First-principles data

When ordered Mg0.6Hg0.4Se [I-4m2] is calculated with r2SCAN+rVV10 and r2SCAN (remark: signs depend on the cell's orientation), the piezoelectric coefficient e15 is -0.32 C/m² and the piezoelectric coefficient e31 is -0.30 C/m².
When Ca1 Ga3 La1 O1 S6 [P2_1] is calculated with DFT-r2SCAN (remark: signs depend on the cell's orientation), the piezoelectric coefficient e14 is 0.07 C/m², the piezoelectric coefficient e16 is -0.04 C/m², the piezoelectric coefficient e21 is -0.15 C/m², the piezoelectric coefficient e22 is -0.08 C/m², the piezoelectric coefficient e23 is -0.10 C/m² and the piezoelectric coefficient e25 is 0.14 C/m².
When Ga5 P3 S1 Se2 [Pmm2] is calculated with DFT-r2SCAN (remark: signs depend on the cell's orientation), the piezoelectric coefficient e15 is 0.22 C/m², the piezoelectric coefficient e24 is 0.19 C/m², the piezoelectric coefficient e31 is 0.14 C/m², the piezoelectric coefficient e32 is 0.02 C/m² and the piezoelectric coefficient e33 is 0.04 C/m².
When O7 Se1 Te1 Zn2 [P2_1] is calculated with DFT-r2SCAN (remark: signs depend on the cell's orientation), the piezoelectric coefficient e14 is 0.07 C/m², the piezoelectric coefficient e16 is -0.04 C/m², the piezoelectric coefficient e21 is -0.14 C/m², the piezoelectric coefficient e22 is -0.80 C/m², the piezoelectric coefficient e23 is 0.09 C/m² and the piezoelectric coefficient e25 is -0.16 C/m².
We ran DFT-r2SCAN on O26 Si4 Sr3 Ta6 [P-62m] (remark: signs depend on the cell's orientation) and found that its piezoelectric coefficient e11 is -1.02 C/m².
We ran r2SCAN+rVV10 and r2SCAN on Ba2MgP2 [Cmc21] (remark: signs depend on the cell's orientation) and found that its piezoelectric coefficient e15 is -0.04 C/m², its piezoelectric coefficient e24 is -0.37 C/m², its piezoelectric coefficient e31 is 0.03 C/m², its piezoelectric coefficient e32 is -0.33 C/m² and its piezoelectric coefficient e33 is 0.36 C/m².
We ran r2SCAN+rVV10 and r2SCAN on ordered BaTe0.5Se2.5 [Cm] (remark: signs depend on the cell's orientation) and found that its piezoelectric coefficient e11 is -0.04 C/m², its piezoelectric coefficient e12 is -0.02 C/m², its piezoelectric coefficient e13 is 0.03 C/m², its piezoelectric coefficient e15 is 0.09 C/m², its piezoelectric coefficient e24 is -0.17 C/m² and its piezoelectric coefficient e26 is 0.07 C/m².
We ran r2SCAN+rVV10 and r2SCAN on Ag2 S2 Se2 Sn1 Sr1 [C2] (remark: signs depend on the cell's orientation) and found that its piezoelectric coefficient e34 is 0.02 C/m² and its piezoelectric coefficient e36 is -0.14 C/m².
When BaSrCaSeO6 [F-43m] is calculated with DFT-r2SCAN (remark: signs depend on the cell's orientation), the piezoelectric coefficient e14 is -0.86 C/m².
When Mg4 Na1 O12 V3 [I-42d] is calculated with DFT-r2SCAN (remark: signs depend on the cell's orientation), the piezoelectric coefficient e14 is -0.10 C/m² and the piezoelectric coefficient e36 is -0.12 C/m².
When BaCuF4 [Cmc21] is calculated with r2SCAN and HSE06 (remark: signs depend on the cell's orientation), the piezoelectric coefficient e15 is 0.03 C/m², the piezoelectric coefficient e24 is 0.39 C/m², the piezoelectric coefficient e31 is -0.07 C/m², the piezoelectric coefficient e32 is -0.02 C/m² and the piezoelectric coefficient e33 is -0.59 C/m².
We ran DFT-r2SCAN on α-ZnP2 [P43212] (remark: signs depend on the cell's orientation) and found that its piezoelectric coefficient e14 is 0.01 C/m².
We ran r2SCAN+U and HSE06 on C1 Ni1 O4 [P2_1] (remark: signs depend on the cell's orientation) and found that its piezoelectric coefficient e14 is 0.00 C/m², its piezoelectric coefficient e16 is -0.06 C/m², its piezoelectric coefficient e21 is -0.13 C/m², its piezoelectric coefficient e22 is -0.03 C/m², its piezoelectric coefficient e23 is -0.21 C/m² and its piezoelectric coefficient e25 is 0.02 C/m².
We ran r2SCAN+rVV10 and r2SCAN on Al4 Cd1 S1 Sb4 [R3m] (remark: signs depend on the cell's orientation) and found that its piezoelectric coefficient e15 is 0.00 C/m², its piezoelectric coefficient e22 is -0.04 C/m², its piezoelectric coefficient e31 is -0.11 C/m² and its piezoelectric coefficient e33 is -0.13 C/m².
When Ba1 Co1 O6 Rh1 [P1] is calculated with r2SCAN+U and HSE06 (remark: signs depend on the cell's orientation), the piezoelectric coefficient e31 is 0.17 C/m², the piezoelectric coefficient e32 is -0.15 C/m², the piezoelectric coefficient e33 is 0.06 C/m², the piezoelectric coefficient e34 is 0.04 C/m², the piezoelectric coefficient e35 is 0.00 C/m² and the piezoelectric coefficient e36 is -0.06 C/m².
We ran r2SCAN+rVV10 and r2SCAN on Ge4 S6 Si1 [Cc] (remark: signs depend on the cell's orientation) and found that its piezoelectric coefficient e11 is -0.31 C/m², its piezoelectric coefficient e12 is -0.07 C/m², its piezoelectric coefficient e13 is 0.14 C/m², its piezoelectric coefficient e15 is -0.05 C/m², its piezoelectric coefficient e24 is 0.12 C/m² and its piezoelectric coefficient e26 is -0.06 C/m².
We ran r2SCAN+U and HSE06 on Zn2VO(PO4)2 [I4cm] (remark: signs depend on the cell's orientation) and found that its piezoelectric coefficient e15 is 0.61 C/m², its piezoelectric coefficient e31 is 0.00 C/m² and its piezoelectric coefficient e33 is -0.20 C/m².
We ran r2SCAN+rVV10 and r2SCAN on Be1 Cu2 Si1 Te4 [I-42m] (remark: signs depend on the cell's orientation) and found that its piezoelectric coefficient e14 is -0.16 C/m² and its piezoelectric coefficient e36 is -0.12 C/m².
When Li2SO4·H2O [P21] is calculated with DFT-r2SCAN (remark: signs depend on the cell's orientation), the piezoelectric coefficient e14 is -0.06 C/m², the piezoelectric coefficient e16 is 0.02 C/m², the piezoelectric coefficient e21 is -0.26 C/m², the piezoelectric coefficient e22 is -0.81 C/m², the piezoelectric coefficient e23 is -0.19 C/m² and the piezoelectric coefficient e25 is 0.00 C/m².
When Ga2 Mn1 S1 Te3 [P1] is calculated with r2SCAN+rVV10 and PBEsol+U (remark: signs depend on the cell's orientation), the piezoelectric coefficient e11 is 0.05 C/m², the piezoelectric coefficient e12 is 0.01 C/m², the piezoelectric coefficient e13 is 0.03 C/m², the piezoelectric coefficient e14 is 0.03 C/m², the piezoelectric coefficient e15 is 0.04 C/m² and the piezoelectric coefficient e16 is -0.02 C/m².
When Cd1 Sn1 Te4 Tl2 [I-42m] is calculated with r2SCAN+rVV10 and r2SCAN (remark: signs depend on the cell's orientation), the piezoelectric coefficient e14 is 0.17 C/m² and the piezoelectric coefficient e36 is 0.22 C/m².
When MgCd2S3 [Imm2] is calculated with DFT-r2SCAN (remark: signs depend on the cell's orientation), the piezoelectric coefficient e15 is -0.29 C/m², the piezoelectric coefficient e24 is 0.30 C/m², the piezoelectric coefficient e31 is -0.31 C/m², the piezoelectric coefficient e32 is 0.30 C/m² and the piezoelectric coefficient e33 is 0.01 C/m².
We ran r2SCAN+rVV10 and r2SCAN on cinnabar (mercury(II) sulfide) (remark: signs depend on the cell's orientation) and found that its piezoelectric coefficient e11 is 0.28 C/m² and its piezoelectric coefficient e14 is -0.20 C/m².
When SrBr2·6H2O [P321] is calculated with r2SCAN+rVV10 and r2SCAN (remark: signs depend on the cell's orientation), the piezoelectric coefficient e11 is 0.01 C/m² and the piezoelectric coefficient e14 is -0.03 C/m².